{"compound": "Mg2GaSbN4", "space_group": "Pmn21", "system": "point defect O(N), Wyck. 2a, frac. coords. 0 0.34 0.13", "method": "r2SCAN with HSE06 band edges", "remark": "further charges may be stable", "no. of unpaired electrons for defect charge +1": 0.00, "no. of unpaired electrons for defect charge 0": 1}
{"compound": "Rb2BaCr2O8", "space_group": "R-3m", "system": "O vacancy, site 6c at 0 0 0.33", "method": "r2SCAN with HSE06 band edges", "remark": "further charges may be stable", "no. of unpaired electrons for defect charge +2": 0.00, "no. of unpaired electrons for defect charge +1": 1, "no. of unpaired electrons for defect charge 0": 0.00}
{"compound": "Sr3Mg2Cu2As4", "space_group": "P-3m1", "system": "Fe on Mg's site", "method": "r2SCAN with HSE06 band edges", "no. of unpaired electrons for defect charge 0": 4, "no. of unpaired electrons for defect charge -1": 3}
{"compound": "Tm4O4(BO3)Cl", "space_group": "P21/c", "system": "point defect V(B)", "method": "r2SCAN with HSE06 band edges", "no. of unpaired electrons for defect charge +2": 1, "no. of unpaired electrons for defect charge +1": 0.00, "no. of unpaired electrons for defect charge 0": 1, "no. of unpaired electrons for defect charge -1": 0.00, "no. of unpaired electrons for defect charge -3": 0.00}
{"compound": "Ba2GeP2", "space_group": "P21/c", "system": "point defect Se(P), 4e (0.24, 0.6, 0.66)", "method": "r2SCAN+rVV10 with HSE06 band edges", "no. of unpaired electrons for defect charge +1": 0.00, "no. of unpaired electrons for defect charge 0": 1, "no. of unpaired electrons for defect charge -1": 0.00}
{"compound": "Ca4P6O19", "space_group": "P-1", "system": "point defect V(Ca), 2i position, fractional coordinates 0.19, 0.01, 0.63", "method": "r2SCAN with HSE06 band edges", "remark": "further charges may be stable", "no. of unpaired electrons for defect charge 0": 0.00, "no. of unpaired electrons for defect charge -1": 1, "no. of unpaired electrons for defect charge -2": 0.00}
{"compound": "SiC", "space_group": "P3m1", "system": "C vacancy, site 1c at 2/3 1/3 0.95", "method": "r2SCAN with HSE06 band edges", "no. of unpaired electrons for defect charge +2": 0.00, "no. of unpaired electrons for defect charge +1": 1, "no. of unpaired electrons for defect charge 0": 0.00}
{"compound": "Na2CuH3", "space_group": "Cmce", "system": "point defect Na(Cu)", "method": "r2SCAN with HSE06 band edges", "no. of unpaired electrons for defect charge +2": 0.00, "no. of unpaired electrons for defect charge 0": 0.00, "no. of unpaired electrons for defect charge -1": 1}